Formula; Space group; Functional; Theoretical widest gap near the Fermi level [eV]; Theoretical gap between filled and empty levels [eV]
Zr2SnS6; P-3m1; DD-RSH-CAM; 2.074; 2.074